[ωB97M-V with measured sublimation enthalpies] reaction RuCp2(g) + 25/3 O3(g) → Ru(s) + 10 CO2(g) + 5 H2O(g) (remark: this method missed its lab check): reaction enthalpy at 298 K = -70.48 eV
[r2SCAN+rVV10//rev-vdW-DF2] the sublimation 1/2 Cu2(iPr-guan)2(s) → CuC9H20N3(g), molecular crystal, space group C2221, 2 formula units per primitive cell (remark: the same calculation in rev-vdW-DF2 missed its lab check on differences between like compounds): static sublimation energy (no vibrations) = 311.2 kJ/mol, sublimation enthalpy at 298 K = 304.5 kJ/mol
[scalar-relativistic PBE0] free pair of neutral chlorine and lutetium atoms, lowest-energy state found, zero impact parameter, as a function of c.m. collision energy (remark: not checked against measurements): distance of closest approach (at 1000 eV) = 0.581 Å, distance of closest approach (at 3000 eV) = 0.4121 Å
[r2SCAN-D4//ωB97X-D3(BJ)] gas-phase dissociative ionization e⁻ + SiMe2(tBu) → SiMe(tBu)⁺ + CH3 + 2 e⁻ (remark: not checked against measurements): thermochemical threshold energy at 0 K = 9.92 eV
[r2SCAN ΔSCF] monoclinic HfO2(010) between W(110) electrodes, O atom (bonded to 3 Hf at 2.04 to 2.12 Å; 4.3 Å into the monoclinic HfO2(010) from the electrode's outer plane) in a stack (remark: atoms' shifts narrowly missed their lab check; one small model of the interface; the oxide's binding energies are probably too high): core-level O 1s binding energy (from the Fermi level, calibrated to one measured line) = 530.64 eV
[HSE] C (Fd-3m), Ru on C's site, neutral (remark: from a small supercell, whose images affect the defect strongly): on-site force constant of Ru (in any direction) = 48.9 eV/Å²
[r2SCAN+rVV10 on rescaled rev-vdW-DF2 geometries] one B atom replacing one Si atom 1.9 Å under the Si-terminated (10-12) face of NbSi₂ (remark: the same calculation in rev-vdW-DF2 missed its lab check on pure metals): substitution energy (B taken from gaseous BH3 minus 3/2 H2, Si returned to solid Si) = 0.45 eV, segregation energy (from the like site 4.1 Å deep, negative if this site is favored) = -0.29 eV
[DD-r2SCAN] 4H-SiC, Ta interstitial, total spin moment of 0 μB in the +3 charge state and 1 μB in the +2 charge state (remark: such values missed their lab check): relaxation energy (charge +3, from the geometry of charge +2) = 0.43 eV, Huang Rhys factor (charge +3, from the geometry of charge +2) = 13, effective phonon energy (charge +3, along the +3/+2 configuration coordinate) = 28 meV, relaxation energy (charge +2, from the geometry of charge +3) = 0.47 eV, Huang Rhys factor (charge +2, from the geometry of charge +3) = 14, effective phonon energy (charge +2, along the +3/+2 configuration coordinate) = 29 meV
[PBE0-D3(BJ)//ωB97X-D3(BJ)] gas-phase TiHCl₃ fragmenting into TiCl₃ and atomic hydrogen (remark: not checked against measurements): bond dissociation energy at 0 K = 1.99 eV
[LAK on r2SCAN geometries] amorphous oxide with a metal composition of In:Ga:Zn = 2:1:1, In atom (bonded to 5 O; 2.66 Å from the defect) at an O vacancy (charge +2; the missing O was bonded to 4 In; nearest metals In at 2.1 Å, In at 2.5 Å, In at 2.6 Å, In at 2.7 Å and Zn at 3.6 Å) (remark: such values missed their lab check, which had only other elements; a learned potential made the glass): quadrupole coupling C_Q of ¹¹⁵In = 329 MHz
[r2SCAN ΔSCF on r2SCAN+rVV10 geometries] hydrogen-passivated Si(100)-2×1 surface with a single H on every dimer atom, P atom (in Cl2P; bonded to 2 Cl, and to Si of the surface) of reacted PCl3 (split into Cl2P (on Si) and Cl (on Si)), surface concentration Γ = 0.85 nm⁻² (remark: not checked against measurements; other products may be lower): initial-state part of the P 2p3/2 shift (relative to P bonded to 3 Cl in gaseous PCl3) = -1.44 eV
[r²SCAN] Al interstitial in a-AlN, total cell charge 0, mean over cells of the lowest-energy site (remark: this method missed its lab check; a learned potential made the glass; charge or spin leaves the guest in some cells): distance from Al to its nearest atom = 1.84 Å
[ωB97M-V/SMD//B3LYP-D4 with no outer waters] the aqueous equilibrium [Ru(H2O)6]³⁺ + C6H4O2²⁻ ⇌ [Ru(C6H4O2)(H2O)4]⁺ + 2 H2O, ligand, in any protonation state: catecholate (remark: this method missed its lab check; the method's mean absolute error on like measurements is 8.1 log units): log10 of the binding constant at 25 °C = 46.6, standard Gibbs energy of reaction at 25 °C = -266.0 kJ/mol
[HSE06 on r2SCAN geometries] a-In₂O₃, In atom (bonded to 5 O; 3.18 Å from the defect) at an O vacancy (charge +2; the missing O was bonded to 4 In; nearest metals In at 2.0 Å, In at 2.4 Å, In at 2.5 Å, In at 2.7 Å and In at 3.2 Å) (remark: such values missed their lab check, which had only other elements; a learned potential made the glass; includes a lasting rearrangement of the glass): quadrupole coupling C_Q of ¹¹⁵In = 173 MHz
[B3LYP-D4/C-PCM] first transition state in the aqueous cleavage of the Si-O bond of Si(OH)3-OSiH3 (a cluster model of SiO2) by two HF, 3 further explicit waters, etchant at 1 mol/L, its parts already together, associative path; at this point: Si-F forms and H transfer: Si-O distance (bond to the leaving group) = 1.677 Å, magnitude of the imaginary frequency = 141 cm-1, Si-F distance (forming bond) = 2.165 Å, angle between the forming bond and the bond to the leaving group = 178 degrees
[ωB97M-V//r2SCAN+rVV10 with a CCSD(T) cluster correction] amorphous SiO₂ surface with an OH density of 4.1 nm⁻², reaction O-H* + (O)2AlEt* → (O)3Al* + C2H6 (later ligand exchange; following O-H* + AlEt3 → O-AlEt2* + C2H6 and then O-H* + O-AlEt2* → (O)2AlEt* + C2H6; the grafted Al is bonded to two O of the surface), 1.45 nm² surface cell (remark: not checked against measurements; may be largely strain; one patch of a glass that a learned potential made): reaction energy (to the separated products) = 0.91 eV